Calculated properties

Within PET-OMAD-S (machine-learned potential), a neutral O monovacancy (VO) (4-fold site) in ferroelectric orthorhombic HfO2 (24-atom supercell, Hf-rich conditions) is found to have a defect formation energy of 1.41 eV.